Compound & Symmetry & Case & Method & Unrelaxed defect formation energy [eV] & Variation of the total magnetic moment [μB] \\
\hline
Zr2Te3 & R-3, rhombohedral & neutral missing zirconium atom, 3a position, fractional coordinates 0, 0, 0, zirconium-rich environment & r2SCAN+rVV10 & 1.32 & 0.0 \\